formula  space group  theory  colour parameter L*  redness (a*)  colour coordinate b*  chroma C*
AuCa2Ga3  Cm  r²SCAN  80  -1  -1  1